| formula | space group | theory | net magnetization [μ_B/atom] |
|---|---|---|---|
| Pb2O(SeO4) | C2/m | HSE06 hybrid DFT | 0.00 |
| Ca$_3$GeN | Pnma | r2SCAN+rVV10 | 0.00 |
| Y3P2Se | Immm | r2SCAN meta-GGA | 0.00 |
| BaNb$_2$O$_5$ | Pmma | r2SCAN meta-GGA | 0.00 |
| TaNiGe | Pnma | r2SCAN meta-GGA | 0.00 |
| 3R-silver nickelate | - | DFT (PBE) | 0.00 |
| KAgSe | P63/mmc | r2SCAN meta-GGA | 0.00 |
| Pb$_3$TiO$_6$ | P4bm | DFT (PBEsol) | 0.00 |
| NaAcPo$_2$ | R$\bar{3}$m | HSE06 hybrid DFT | 0.00 |
| ScCo$_2$Zn$_3$ | Cmmm | r2SCAN meta-GGA | 0.00 |
| Mg$_2$WTe$_2$Cl$_4$ | P3m1 | r2SCAN+rVV10 | 0.00 |
| K$_2$GeO$_2$S | C2/m | r2SCAN meta-GGA | 0.00 |
| ScZr$_2$Ga$_2$ | P4/mbm | DFT (PBEsol) | 0.00 |
| Ra$_2$AsCl | R$\bar{3}$m | r2SCAN+rVV10 | 0.00 |
| Li$_2$NbOCl$_4$ | C2/m | r2SCAN+rVV10 | 0.00 |
| Sc$_2$GaC | P6$_3$/mmc | DFT (PBE) | 0.00 |
| WFeSn | F$\bar{4}$3m | r2SCAN meta-GGA | 0.00 |
| HfNiSi | Pnma | r2SCAN meta-GGA | 0.00 |
| NaCaYF$_6$ | P3 | r2SCAN meta-GGA | 0.00 |
| HF·H$_2$O | P3 | r2SCAN+rVV10 | 0.00 |
| SrAlHO$_2$ | Ima2 | r2SCAN meta-GGA | 0.00 |
| Pd3PbSnS2 | R-3m | r2SCAN meta-GGA | 0.00 |
| MgAs$_2$O$_4$ | P4$_2$/mbc | HSE06 hybrid DFT | 0.00 |
| ReBe$_4$Ge | F$\bar{4}$3m | DFT (PBEsol) | 0.00 |